Calculated properties

At the r2SCAN+rVV10 level, the reaction Zn(C2H5)2(g) → ZnC2H5* + C2H5* (dissociative adsorption; ZnC2H5 goes to the Sb atom and C2H5 to the Ga atom) at two bonded surface atoms (bare Ga and bare Sb) on GaSb(110) surface without adsorbates (1.58 nm² cell) shows a transition-state Bader charge of the reacting Sb atom of -0.47 e, a transition-state Bader charge of the reacting Ga atom of 0.48 e, a transition-state Bader charge of the reacting Zn atom of 0.74 e and a transition-state Bader charge of the reacting C atom of -0.44 e.
At the DFT-HSE06 level, interstitial oxygen close to the interface between Al$_2$O$_3$ and Al$_{0.25}$Ga$_{0.75}$N(0001) (5.4 Å into the Al0.25Ga0.75N from interface 2, the N face, (000-1), of Al0.25Ga0.75N against Al2O3, bonded to 2 Al + 2 Ga at charge +2, bonded to 2 Al + 1 N at charge 0) (remark: one site in one model; the defect moves or rebonds away from this site; this method missed its lab check) shows an isotropic hyperfine coupling constant A$_{iso}$ of the 14N nucleus with the most spin density, charge state +2 of 14.2 MHz.
According to DFT-r2SCAN, one chlorine atom introduced into the amorphous Ti$_{37}$Al$_{27}$C$_{36}$ structure (in one cell, at the most stable site, with nearby atoms Al 2.30, Ti 2.41, Ti 2.57, Ti 2.71 Å away, without zero-point energy) (remark: not checked against measurements; the glass itself settled at a site, which makes this unsure; a most stable site has a host atom moved to another place, and a lower one may have been missed; a learned potential made the glass) has an absorption energy per atom at the most stable site relative to Cl$_2$ gas of -1.16 eV.
At the DFT-r2SCAN level, an O atom (bonded to 1 Ga and 3 Zn; 2.53 Å from the defect) at interstitial H (charge -1; as H on metal; nearest metals Zn at 1.7 Å, Ga at 1.7 Å, Zn at 2.7 Å, Zn at 3.0 Å and Zn at 3.1 Å) in amorphous Ga-Zn oxide (Ga:Zn = 1:2) (remark: such values missed their lab check; a learned potential made the glass; usually not the lowest form at this charge) shows an oxygen-17 quadrupolar coupling C_Q of 1.94 MHz and a η$_Q$ of 0.26.
At the LAK + Landauer transport level, Ru solute at the Ir Σ5(310)[001] STGB (fcc) (substituting for Ir, 1.07 solute atoms per nm²) (remark: the same calculation in r2SCAN missed its lab check on pure metals' clean boundaries; may not be converged) shows a solute-induced increase in specific grain boundary resistance of 0.013 fΩ m², an AR of 0.833 fΩ m², a mean probability of electron backscattering at the interface of 62.6 % and an areal Landauer conductance of 0.7521 ×10¹⁵ S/m².
At the B3LYP-D4/C-PCM with no outer waters level, aqueous [Mn(C3H2O4)(H2O)4]⁺ (octahedral, quintet, ligand bound by 2 carboxyl O; ligand, in any protonation state: malonate) shows an O–H distance for the bond involving the most positive hydrogen atom of 0.974 Å, a zero-point vibrational energy of 402.5 kJ/mol and a CN(Mn) of 6.
According to PBEsol on rescaled r2SCAN geometries, the N-O pair (interstitial N and interstitial O) in Al (Fm-3m) (108-site supercell, 3.24 Å apart, sharing no host neighbours, N beside 4 Al, O beside 4 Al) (remark: not checked against measurements; the interaction reaches far, so further shells and periodic images may matter) has a binding energy E$_b$ (positive values indicate an attractive interaction) of 0.071 eV.
According to LAK on r2SCAN geometries, a Ga atom (bonded to 4 O; to 5 O without the defect; 1.93 Å from the defect) at an O vacancy (charge +2; the missing O was bonded to 3 Ga; nearest metals Ga at 1.9 Å, Ga at 2.2 Å, Ga at 2.6 Å, In at 2.8 Å and Ga at 3.1 Å) in non-crystalline In-Ga oxide of metal composition In:Ga = 1:2 (remark: such values missed their lab check; a learned potential made the glass; includes a lasting rearrangement of the glass) has a C_Q(⁷¹Ga) of -8.8 MHz.
At the DFT-HSE06 level, La on Zr's site next to Ta on Zr's site in monoclinic ZrO2 (P21/c) (charge +1, spin 1/2, about C1 symmetry, nucleus: La with 7 O at 2.24 to 2.46 Å, part of the defect, 4.42 Å from the atom with the most spin) (remark: a lower, rearranged state exists) shows a Voronoi spin population of the atom of 0.017 electrons, an atomic s spin population ρ$_s$ (PAW sphere) of 0.002 electrons, a p contribution to the site's PAW-sphere spin magnetisation of 0.011 electrons, a d contribution to the site's PAW-sphere spin magnetisation of 0.003 electrons and a f-orbital spin population in the atom's PAW sphere of 0.002 electrons.
According to r2SCAN on HSE06 geometries, $\mathrm{C_{O}}$–$\mathrm{V_{O}}$ in beta-gallia (C2/m, no. 12) (charge -1, spin 1/2, on the O site with 3 Ga at a mean 1.91 Å and the O site with 4 Ga at a mean 2.01 Å, about Cs symmetry, nucleus: O with 3 Ga at 1.83 to 1.93 Å, 1.86 Å from the atom with the most spin, mean of 2 alike) (remark: this charge is never the stable one) has a ¹⁷O C$_Q$ of 6.53 MHz and a Voronoi spin population of the atom of 0.067 electrons.
According to r2SCAN ΔSCF on r2SCAN+rVV10 geometries, a surface Si atom (bonded to 2 F and 2 O, and to O of the adsorbate; 1.2 Å below the adsorbate-free surface's top heavy atom) beside intact adsorbed MeOH on α-quartz SiO2(0001) with 9.7 F per nm² (coverage 0.70 per nm²) (remark: its lab check passed, but had no case like this) has a binding energy E$_b$ of the silicon 2p3/2 level with respect to the vacuum level of the surface without adsorbates (calibrated to one measured line) of 110.16 eV, a Si 2p3/2 core-level shift with respect to the substrate line of 0.47 eV, an initial-state component of the Si 2p3/2 binding energy shift with respect to the substrate line of 0.18 eV and a core-hole screening contribution to the Si 2p3/2 BE shift relative to the substrate signal of 0.29 eV.
At the r2SCAN on r2SCAN+rVV10 geometries level, a surface As atom (bonded to 3 Ga, and to Ga of the adsorbate; 0.2 Å below the adsorbate-free surface's top heavy atom) beside intact adsorbed GaEt3 on bare, unpassivated (110) GaAs (coverage 0.74 per nm²) (remark: at best metastable, as a reacted form is lower) shows a Bader charge on As in the ground state of -0.72 e and an As Bader charge (core-hole state, incl. hole charge) of -0.76 e.
According to r2SCAN+rVV10 with HSE06 band edges, C on Mg's site in Mg3CdTe4 (P-43m) (an ordered alloy) (remark: a charge may not be stable) has a lowest stable charge state of -3 e.
According to ωB97M-V//ωB97X-D3(BJ), gaseous SiF2(hmds) (name: (bis(trimethylsilyl)amido)difluorosilicon) (remark: not checked against measurements) has an EA_ad of 2.13 eV.
At the r2SCAN + T-matrix and Boltzmann transport level, the $\mathrm{Re_{Si}}$ defect in 4H-carborundum (4H polytype, hexagonal (h) Si site, charge +1, 2 unpaired electrons, no free-carrier scattering, 1e20 defects/cm³) (remark: this method missed its lab check on dopants that give free carriers; leaves out scattering by the defect's spin or reorientation) shows an average inverse relaxation time for phonon-defect scattering at 2 THz (mass term only) of 3.6 ns⁻¹, an average inverse relaxation time for phonon-defect scattering at 3 THz (mass term only) of 44 ns⁻¹, an average inverse relaxation time for phonon-defect scattering at 4 THz (mass term only) of 640 ns⁻¹, an average inverse relaxation time for phonon-defect scattering at 6 THz (mass term only) of 140 ns⁻¹, an average inverse relaxation time for phonon-defect scattering at 8 THz (mass term only) of 63 ns⁻¹ and an average inverse relaxation time for phonon-defect scattering at 12 THz (mass term only) of 68 ns⁻¹.
At the G0W0@PBEsol on r2SCAN+rVV10 geometries level, perovskite-type rubidium niobate (Amm2, no. 38) (remark: not checked against measurements; the perovskite cell is probably only metastable; one mode may be slightly unstable) shows a computed bandgap of 3.93 eV.
At the DFT-r2SCAN level, ordered Ta-for-Cu substitution (1 per 16 Cu sites) in copper (Fm$\bar{3}$m, no. 225) (neutral Cu15Ta cell of symmetry Im-3m, in tension along [110], other stresses relaxed) shows an interatomic distance for the most elongated Cu–Cu neighbor pair under 0% tensile strain of 2.526 Å, an interatomic distance for the most elongated Cu–Cu neighbor pair under 1% tensile strain of 2.558 Å, an interatomic distance for the most elongated Cu–Cu neighbor pair under 2.5% tensile strain of 2.608 Å, an interatomic distance for the most elongated Cu–Cu neighbor pair under 5% tensile strain of 2.692 Å, an interatomic distance for the most elongated Cu–Cu neighbor pair under 6.2% tensile strain of 2.734 Å and an interatomic distance for the most elongated Cu–Cu neighbor pair under 7.5% tensile strain of 2.775 Å.
According to ωB97X-D3(BJ), the gas-phase silylation Mo((CH3)3CN)2Cl2 + Si2H6 → Mo((CH3)3CN)2(SiH3)Cl + SiH3Cl has a ΔS of reaction at 1 bar and 298 K of 4.8 J/(mol K) and a vibrational zero-point term in Δ$_r$H of 2.6 kJ/mol.
At the DFT-HSE06 level, the $\mathrm{I_{Se}}$ defect in triclinic ordered GeSe$_{0.75}$S$_{0.25}$ (P$\bar{1}$, no. 2) (an ordered alloy, on the 2i site with 3 Ge neighbours at a mean 2.57 Å) shows a shortest I–Ge bond length, q = +1 of 2.83 Å, an off-center displacement of I (charge state +1) of 0.02 Å, a shortest I–Ge bond length, q = -1 of 2.95 Å and an off-center displacement of I (charge state -1) of 0.11 Å.
At the DFT-r2SCAN level, Pd on Ta's site in amorphous TaC (mean over sites) (remark: not checked against measurements; a learned potential made the glass) shows a substitutional formation energy referenced to bulk Pd and bulk Ta of 2.11 eV.
According to DFT-r2SCAN, orthorhombic palladium monosilicide (Pnma, no. 62) (MnP-type structure, axes b < a < c, in tension along [010], other stresses relaxed) has a transverse strain along [100] at 1% tensile strain of -0.3 %, a transverse strain along [100] at 2.5% tensile strain of -0.7 %, a transverse strain along [100] at 5% tensile strain of -1.3 %, a transverse strain along [100] at 7.5% tensile strain of -1.9 %, a transverse strain along [100] at 10% tensile strain of -2.4 % and a transverse strain along [100] at 12.5% tensile strain of -2.8 %.
At the DFT-HSE06 level, the $\mathrm{N_{O}}$ defect in cubic scandium(III) oxide (Ia$\bar{3}$, no. 206) (net spin 1 μB at charge 0 and 0 μB at charge -1) shows a mass-weighted lattice relaxation ΔQ between the 0 and -1 charge states of 1.66 amu^½ Å and a maximum atomic displacement between charge states 0 and -1 of 0.12 Å.
At the rev-vdW-DF2 level, a 4-atom Pt cluster on hydroxylated monoclinic HfO2(-111), with 2.3 terminal OH and 2.3 bridging OH per nm² (unreacted with the surface) (remark: the same calculation in r2SCAN+rVV10 missed its lab check) shows a heaped or upright form energy, taken relative to the flat-lying form of -0.64 eV.
At the rev-vdW-DF2 level, SiBr$_2$CH$_3$/ZrSi$_2$(021) (c < a < b setting, Si-terminated) shows a shortest adsorbate-surface Si-Si bond length of 2.32 Å, a shortest interfacial Br–Zr bond, adsorbate Br to surface Zr of 3.12 Å, a d(C–H) in the adsorbate of 1.10 Å, a d(C–Si) in the adsorbate of 1.87 Å and a longest intra-adsorbate Si-Br bond length of 2.31 Å.
At the B3LYP-D4/C-PCM level, the transition state in the aqueous cleavage of the Zr-O bond of Zr(OH)3-OZr(OH)3 (a cluster model of ZrO2) by OH⁻ (1 further explicit water, etchant at 1 mol/L, hydrolysis; at this point: Zr-O breaks) shows a distance between the central Zr and the leaving O of 3.259 Å and an abs(ν$_{imag}$) of 77 cm⁻¹.
At the RPBE on rescaled r2SCAN geometries level, Cl bound to a monovacancy in cubic vanadium metal (Im$\bar{3}$m, no. 229) (vacancies in equilibrium, under 1 bar each of HCl and H2, if no compound forms) (remark: not checked against measurements; run without spin, though r2SCAN would give the crystal moments) shows a log₁₀ solubility of Cl (Cl/host atomic ratio) at 100 °C of -36.3, a log₁₀ solubility of Cl (Cl/host atomic ratio) at 400 °C of -21.7 and a log₁₀ solubility of Cl (Cl/host atomic ratio) at 800 °C of -14.9.
At the DFT-HSE06 level, $\mathrm{Ga_{Si}}$–$\mathrm{V_{Si}}$ in zinc blende Si$_{0.5}$Ge$_{0.5}$ (an ordered alloy, charge 0, spin 1/2, about C1 symmetry, nucleus: Si with 4 Ge at 2.39 to 2.41 Å, 2.4 Å from the atom with the most spin) shows a Voronoi spin population of the atom of 0.045 electrons, an atomic s spin population ρ$_s$ (PAW sphere) of 0.001 electrons, a p contribution to the site's PAW-sphere spin magnetisation of 0.010 electrons and a d contribution to the site's PAW-sphere spin magnetisation of 0.004 electrons.
According to DFT-r2SCAN, one nitrogen atom introduced into the amorphous TiN structure (mean over cells, at the highest saddle of the easiest endless path) (remark: a learned potential made the glass) has a nearest-neighbour distance of N of 1.56 Å and a number of nearest neighbours of N of 4.
According to LAK on r2SCAN geometries, Zn2SnO4 (P4122) with Ta on 6.25% of the Zn sites (1.5×10²¹ cm⁻³) (periodic array of neutral dopants, site beside 6 O, at the undoped r2SCAN lattice, site symmetry 1, no spin-orbit coupling) (remark: not checked against measurements; its carriers are neither clearly free nor bound) has a total moment μ$_{tot}$ per dopant of 0.91 μB, a magnetic moment of the tantalum atom of 0.63 μB and a spin moment on the atoms adjacent to Ta of 0.06 μB.
According to rev-vdW-DF2, the band of the in-plane vibration of H bonded to three W (mixed with the up-and-down vibration of H bonded to three W; the higher in wavenumber of 2 such; one mode per cell) at the reacting site after the step EtSH → SEt* + H* (EtSH dissociates at a bond to H) on adsorbate-free W(110) (1.1 nm² cell) (remark: such values missed their lab check in r2SCAN+rVV10; the product may have lower forms) has a harmonic vibrational wavenumber ν̃ of 877 cm⁻¹.
At the DFT-PBEsol level, the band of the antisymmetric N-H stretch of NH2 bonded to Hf (the higher in wavenumber of 2 such; one mode per cell) at the reacting site after the step N-H* + N-Hf(NH2)3* → (N)2Hf(NH2)2* + NH3 (earlier: HfCl4 binds at N-H and loses Cl as HCl, then NH3 replaces the grafted group's Cl with NH2, releasing HCl (three times)) on NH$_2$/NH-terminated β-Si$_3$N$_4$(0001) (6.0 NH$_2$ nm⁻², 6.0 NH nm⁻²) (1.5 nm² cell) (remark: such values missed their lab check in r2SCAN+rVV10; the product may have lower forms) shows a harmonic vibrational wavenumber ν̃ of 3520 cm⁻¹.
According to PBEsol on HSE06 geometries, $\mathrm{Si_{Al}}$–$\mathrm{O_{i}}$ in α-aluminium oxide (R$\bar{3}$c, no. 167) (charge 0, spin 1/2, about C1 symmetry, nucleus: O with 4 Al at 1.86 to 1.98 Å, 4.04 Å from the atom with the most spin) (remark: this charge is never the stable one) has a ¹⁷O isotropic hyperfine coupling constant of -20.2 MHz, a ¹⁷O anisotropic HFCC A$_{aniso}$ (A∥ = A$_{iso}$ + 2A_aniso) of -6.35 MHz, a ¹⁷O C$_Q$ of 1.91 MHz and a Voronoi spin population of the atom of 0.037 electrons.